compound, case, method, intrinsic atomic orbital partial charge on ruthenium [e], intrinsic atomic orbital charge on the ethylenediaminetetraacetate ligand [e], IAO fragment charge of coordinated H2O [e], most positive IAO partial charge among the hydrogen atoms [e]
aqueous [Ru(C10H12N2O8)(H2O)]²⁻, "octahedral, singlet, ligand bound by 2 amine N and 3 carboxyl O; ligand, in any protonation state: ethylenediaminetetraacetate", ωB97M-V/SMD//B3LYP-D4 with no outer waters, 0.75, -2.79, 0.04, 0.413